RhO(cod) adsorbed on Rh(211), cod: 1,5-cyclooctadiene | RPBE//rev-vdW-DF2 (remark: the same calculation in rev-vdW-DF2 missed its lab check) | ΔEf [Rh(s), CH4(g), H2O(g), H2(g) reference] 9.37 eV
gaseous cod, name: 1,5-cyclooctadiene | ωB97X-D3(BJ) | minimum Hirshfeld charge on a single CH group -0.03 e | Hirshfeld charge of the most positive CH group -0.02 e | minimum Hirshfeld charge on a single CH2 group 0.02 e | Hirshfeld charge of the most positive CH2 group 0.03 e
P42/nmc tetragonal HfO2 containing 9.38% silicon on the metal sites, σ = 0, single SQS configuration, Hf29Si3O64 | DFT-HSE06 (remark: not checked against measurements; the tetragonal cell is distorted, and is tetragonal only on average) | calculated band gap (counting any defect levels) 6.16 eV
amorphous multicomponent oxide with In, Ga and Zn cations in a mole ratio of 5:1:3, O atom (bonded to 2 In and 2 Zn; 3.80 Å from the defect) at interstitial H (charge -1; as a hydroxyl; nearest metals Zn at 2.5 Å, Zn at 2.6 Å, Zn at 2.6 Å, In at 2.9 Å and In at 2.9 Å) | LAK on r²SCAN geometries (remark: such values missed their lab check; a learned potential made the glass; metals trap two of the electrons, and in HSE06 such forms are almost never as stable as charge +1; includes a lasting rearrangement of the glass) | ¹⁷O quadrupolar coupling constant C_Q 2.71 MHz
[ZrF(OH)3(H2O)2](aq) (distorted Oh, singlet) → [ZrF(OH)3(H2O)](aq) (TBP, singlet), atom balance closed with H2O(liq) | PBE0-D3(BJ)/SMD//B3LYP-D4 with no outer waters (remark: not checked against measurements) | Gibbs energy change under standard-state conditions at 25 °C 8.9 kJ mol⁻¹
amorphous oxide of In and Ga in the atomic ratio 1:1, O atom (bonded to 3 In and 1 Ga; 2.93 Å from the defect) at interstitial H (charge +1; as a hydroxyl; nearest metals Ga at 2.5 Å, Ga at 2.6 Å, In at 2.7 Å, In at 3.0 Å and In at 3.0 Å) | LAK on r²SCAN geometries (remark: such values missed their lab check; a learned potential made the glass) | ¹⁷O quadrupolar coupling constant C_Q 2.94 MHz
gaseous Ti(OtBu)3, name: tris(tert-butoxo)titanium | binary-encounter-Bethe (BEB) theory on Hartree-Fock orbitals with an ωB97M-V threshold (remark: not checked against measurements; Hartree-Fock's electronic state may differ from DFT's) | Maxwell-averaged electron ionisation rate coefficient ⟨σv⟩ at Te = 2 eV 6.3e-16 m³/s | Maxwell-averaged electron ionisation rate coefficient ⟨σv⟩ at Te = 3 eV 5.3e-15 m³/s | Maxwell-averaged electron ionisation rate coefficient ⟨σv⟩ at Te = 5 eV 3.9e-14 m³/s | Maxwell-averaged electron ionisation rate coefficient ⟨σv⟩ at Te = 10 eV 2.3e-13 m³/s
amorphous oxide of In and Zn in the atomic ratio 1:3, O atom (bonded to 3 In; to 4 In without the defect; 2.87 Å from the defect) at an O vacancy (charge 0; the missing O was bonded to 2 In and 2 Zn; nearest metals Zn at 1.6 Å, In at 2.0 Å, Zn at 2.2 Å, In at 2.6 Å and Zn at 2.7 Å) | LAK on r²SCAN geometries (remark: such values missed their lab check; a learned potential made the glass; it may ionize in a larger cell) | ¹⁷O quadrupolar coupling constant C_Q 4.04 MHz